{"formula": "MoRuV2", "sg": "Fm-3m, No. 225", "xc": "r²SCAN", "incompressibility [GPa]": 259}
{"formula": "MgO12Sn6", "sg": "R-3, No. 148", "xc": "r²SCAN", "incompressibility [GPa]": 125}
{"formula": "In3PO4", "sg": "P63", "xc": "r2SCAN+rVV10", "incompressibility [GPa]": 23}
{"formula": "CMgN2", "sg": "I-42d, No. 122", "xc": "r2SCAN+rVV10", "incompressibility [GPa]": 254}
{"formula": "Cs5RbIn2Bi2As2", "sg": "C2", "xc": "r2SCAN+rVV10", "incompressibility [GPa]": 14}
{"formula": "MgB7", "sg": "Imma", "xc": "r2SCAN+rVV10", "incompressibility [GPa]": 192}
{"formula": "In2NaSe2", "sg": "R-3m, No. 166", "xc": "r2SCAN+rVV10", "incompressibility [GPa]": 41}
{"formula": "AlBrSe", "sg": "R3m, No. 160", "xc": "r2SCAN+rVV10", "incompressibility [GPa]": 26}